Calculated properties

Cr substituting for Mn in MnS (Fm-3m) (6.25% Cr) was studied in DFT (PBEsol) (remark: not the ground state), where its lattice constant a equals 4.949 Å, its mean distance from the doped site to its 6 nearest neighbours equals 2.427 Å and its change in volume per atom equals -0.073 %.
MgZnO₂ (P3m1) was studied in DFT (PBEsol), where its volume equals 11.9 Å³ per atom.
Within DFT (PBE), a film with its surfaces parallel to the (001) planes of tungsten disilicide (WSi₂) (thickness ≈ 8 Å, Ge substituted for the outermost Si) is found to have a work function of 4.54 eV.
Within DFT (PBE), the PdAuSn₈ (010) surface (C222) (d_slab = 5.9 Å) is found to have a mean distance to the nearest neighbour of 2.800 Å, a distance between the film's outermost nuclei of 2.774 Å and a shortest distance between two atoms of 2.789 Å.
Pb on the Al site (Pb_Al) in Hf₂CuAl₃ (R3̄m) (1 in every 12 substituted) was studied in DFT (PBE), where its density of states within about 0.4 eV of the Fermi level equals 0.635 states/eV per atom.
A free-standing 2D crystal of HfSeTe (P3m1) (3L) was studied in PBE+D3(BJ), where its mean distance to the nearest neighbour equals 2.737 Å, its height between the outermost atoms equals 16.15 Å and its mean spacing of the layers equals 6.383 Å.
A neutral O interstitial in RbAsF6 (R-3) (24-atom cell) was studied in HSE06@PBE, where its calculated widest gap near the Fermi level equals 6.577 eV and its calculated gap between filled and empty levels equals 6.577 eV.
Within DFT (PBEsol), a neutral Te monovacancy (V_Te) (site 3 of 4) in SnGe₃Te₄ (Cm) (32-atom simulation cell, with respect to the elemental phases) is found to have a formation energy of 1.65 eV.